Sr3Co2O5Cl2 (Imm2) by r2SCAN+U -> stiffness coefficient c11 163 GPa, stiffness coefficient c12 42.4 GPa, stiffness coefficient c13 82.3 GPa, stiffness coefficient c22 69.0 GPa, stiffness coefficient c23 44.2 GPa, stiffness coefficient c33 149 GPa
La2ScAu4Al3 (P-4m2) by r²SCAN -> stiffness coefficient c11 143 GPa, stiffness coefficient c12 56.4 GPa, stiffness coefficient c13 81.0 GPa, stiffness coefficient c33 122 GPa, stiffness coefficient c44 26.2 GPa, stiffness coefficient c66 32.7 GPa
AlCuScY (F-43m) by r²SCAN -> stiffness coefficient c11 110 GPa, stiffness coefficient c12 61.3 GPa, stiffness coefficient c44 45.9 GPa
Pt2Y6Te3S (C2/m) by r2SCAN+rVV10 -> stiffness coefficient c11 117 GPa, stiffness coefficient c12 43.5 GPa, stiffness coefficient c13 51.1 GPa, stiffness coefficient c22 115 GPa, stiffness coefficient c23 52.9 GPa, stiffness coefficient c33 114 GPa
Al4Fe3 (I4/mmm) by r²SCAN -> stiffness coefficient c11 224 GPa, stiffness coefficient c12 99.8 GPa, stiffness coefficient c13 107 GPa, stiffness coefficient c33 192 GPa, stiffness coefficient c44 144 GPa, stiffness coefficient c66 117 GPa
NpCuSe2 (P2_1/c) by r²SCAN -> stiffness coefficient c46 -3.5 GPa
C12H12CaN2O8 (P2_1/c) by r2SCAN+rVV10 -> stiffness coefficient c44 16.1 GPa, stiffness coefficient c55 13.7 GPa, stiffness coefficient c66 9.1 GPa, stiffness coefficient c15 1.3 GPa, stiffness coefficient c25 5.0 GPa, stiffness coefficient c35 9.6 GPa
AuGe2Se2 (C2/m) by r2SCAN+rVV10 (remark: elastically unstable) -> stiffness coefficient c46 2.1 GPa